mBJ gives rock-salt rubidium hydride ((001) plane strained biaxially by -3%) a mean electron effective mass of 0.60 m_e.
MS2 predicts that Hf₃Si₃N₈ (#159) has a mean electron effective mass of 1.64 m_e.
PBE+U predicts that La4CuAlO8 (C2/m) (+1.2% biaxial strain in the (010) plane) (remark: doubtful) has a mean electron effective mass of 1.71 m_e.
DFT (PBEsol) predicts that ScTaO4 (Cmc21) (at 5 GPa) (remark: doubtful) has a mean electron effective mass of 1.91 m_e.
WC gives AlSc₂N₃ (#44) a mean electron effective mass of 0.92 m_e.
DFT-LDA predicts that Ga₄Se₃S (#156) has a mean electron effective mass of 0.14 m_e.
DFT (PBE) gives TaBiSn₂O₆ (#225) (remark: doubtful: the gap is so narrow that the bands may be inverted) a mean electron effective mass of 0.30 m_e.
DFT-LDA gives Sn2S3Se (Imm2) a mean electron effective mass of 0.39 m_e.